We ran rev-vdW-DF2 on CH3C(O)NC adsorbed on Ni(111) and found that its shortest bond from adsorbate C to surface Ni is 1.88 Å, its shortest bond from adsorbate O to surface Ni is 1.94 Å, its longest C-N bond length within the adsorbate is 1.35 Å, its C-C bond length within the adsorbate is 1.50 Å, its C-H bond length within the adsorbate is 1.10 Å and its C-O bond length within the adsorbate is 1.27 Å.